Calculated properties

With DFT (PBEsol), we obtain for Ti4NbW3Cu4 (P-1) (at 2.5 GPa) a DOS within ~0.4 eV of E$_F$ of 0.656 states/eV per atom.
Calculations on Ag2ZnSnS2Te2 (Ama2) with DFT (PBEsol) yield a DOS within ~0.4 eV of E$_F$ of 0.360 states/eV per atom and an energy difference ΔE with respect to the Fmm2 ordered configuration of 48.17 meV atom⁻¹.
With r2SCAN meta-GGA, we obtain for CsTe$_5$UZr (Pmma, orthorhombic) (applied [001]–[010] shear of +1.5%) a DOS within ~0.4 eV of E$_F$ of 0.527 states/eV per atom, a spin polarization near E$_F$ of 49.60 %, a largest atomic spin magnetic moment of 2.281 μ_B, an E(ε) − E(0) of 0.166 meV atom⁻¹ and a shearing stress (τ) of 0.100 GPa.
With r2SCAN meta-GGA, we obtain for Cu$_4$P$_5$U$_2$ (I4/mmm, tetragonal) a DOS within ~0.4 eV of E$_F$ of 0.558 states/eV per atom, a spin polarization near E$_F$ of 51.35 % and a largest atomic spin magnetic moment of 2.015 μ_B.
With DFT-LDA, we obtain for Mn$_6$SSe$_4$Te (P3m1, trigonal) a DOS within ~0.4 eV of E$_F$ of 0.752 states/eV per atom, a spin polarization near E$_F$ of -69.10 % and a largest atomic spin magnetic moment of 4.634 μ_B.
With HISS, we obtain for AsLa$_4$Te$_7$ (P$\bar{4}$m2, tetragonal) a DOS within ~0.4 eV of E$_F$ of 0.138 states/eV per atom.
With DFT (PBEsol), we obtain for Ag$_3$AlS$_4$ (Pc, monoclinic) a DOS within ~0.4 eV of E$_F$ of 0.556 states/eV per atom and an energy difference ΔE with respect to the I$\bar{4}$2m ordered configuration of 5.042 meV atom⁻¹.
With PBEsol+SOC, we obtain for Se$_{10}$Sn$_3$V$_2$ (P$\bar{3}$m1, trigonal) (at 8 gigapascals) a DOS within ~0.4 eV of E$_F$ of 0.398 states/eV per atom, a largest atomic spin magnetic moment of 1.302 μ_B and a largest absolute orbital contribution to an atom's magnetic moment of 0.024 μ_B.
With PBEsol+SOC, we obtain for Al$_2$CrGa (I4/mmm, tetragonal) a DOS within ~0.4 eV of E$_F$ of 0.361 states/eV per atom, a largest atomic spin magnetic moment of 1.625 μ_B and a largest absolute orbital contribution to an atom's magnetic moment of 0.011 μ_B.
Calculations on Co$_2$Ni$_5$Rh$_4$ (P$\bar{1}$, triclinic) with rVV10 yield a DOS within ~0.4 eV of E$_F$ of 1.491 states/eV per atom, a spin polarization near E$_F$ of -19.12 % and a largest atomic spin magnetic moment of 1.680 μ_B.
Calculations on C$_5$Pb$_3$Si$_4$ (P3m1, trigonal) with DFT (PBEsol) yield a DOS within ~0.4 eV of E$_F$ of 0.280 states/eV per atom.
With HSE06 hybrid DFT, we obtain for CrIn$_4$MgSe$_8$ (R3m, rhombohedral) a DOS within ~0.4 eV of E$_F$ of 0.133 states/eV per atom, a spin polarization near E$_F$ of 45.77 % and a largest atomic spin magnetic moment of 3.498 μ_B.